First-principles data

YScSe2 (R3m) was studied in GGA-PBEsol, where its density of states within about 0.2 eV of the Fermi level equals 0.332 states/eV per atom, its mean Fermi velocity equals 3.008 10⁵ m/s, its shear modulus (Hill average) equals 50.10 GPa, its Young's modulus (Hill average) equals 126.2 GPa, its elastic constant C11 equals 138.9 GPa and its elastic constant C12 equals 48.85 GPa.

Within BLYP, Sr2MnO2F2 (I4/mmm) (fixed Sr2CuO2F2 cell) is found to have a density of states within about 0.2 eV of the Fermi level of 0.335 states/eV per atom, a spin polarisation near the Fermi level of -78.25 % and a largest spin moment on one atom of 3.010 μB.

Within r²SCAN, Sc2Ru3Sn (Cmmm) is found to have a resistivity at 300 K of 11.5 μΩ cm.

Within r2SCANh, Si5C4Ge (I-4) is found to have a volume of 12.0 Å³ per atom.

Si4Ge3Sn (R3m) was studied in LDA, where its formation energy equals 0.08 eV per atom.

Within GGA-PBEsol, PbGe2Br6 (C2/m) (remark: doubtful: it relaxed to a cell whose proportions differ from the given one's by over 8%) is found to have a mean electron effective mass of 0.65 electron masses.

TiSn3O8 (C222) was studied in AM05, where its energy of mixing from TiO2 and SnO2 in the I41/amd structure equals 21.54 meV/atom.

Sr2GeN2F2 (P-3m1) was studied in r²SCAN, where its density equals 3.971 g/cm³, its mean distance to the nearest neighbour equals 2.148 Å, its lattice constant a equals 4.038 Å, its lattice constant c equals 9.293 Å and its mean distance from the Ge site to its 2 nearest neighbours equals 1.683 Å.

Within HSE06, Lu2PdAg (P4/mmm) is found to have a lowest optical phonon at the zone centre (negative if imaginary) of 64.98 cm⁻¹.

Within GLLB-SC, TlHF2 (R-3m) is found to have a mean electron effective mass of 0.69 electron masses.

Within HISS, TlGa4AlP6 (P3m1) is found to have an elastic Debye temperature of 415.5 K.

BVO4 (I-4) was studied in PET-OMat-S (machine-learned potential), where its volume equals 15.1 Å³ per atom.

Within BEEF-vdW, Zr2GaC (C2/m) is found to have a calculated band gap of 0.00 eV.

Within r²SCAN, NiAlSb (F-43m) is found to have a formation energy of -0.36 eV per atom.

Within HSE06+D3, HfSe2Br2 (C2/m) is found to have a density of 5.911 g/cm³, a mean distance to the nearest neighbour of 2.540 Å, a lattice constant a of 6.723 Å, a lattice constant b of 12.33 Å, a lattice constant c of 7.212 Å and a β of the conventional cell of 111.2 °.

Within HSE06, CaLa2Zn (P4/mmm) is found to have a calculated band gap of 0.00 eV.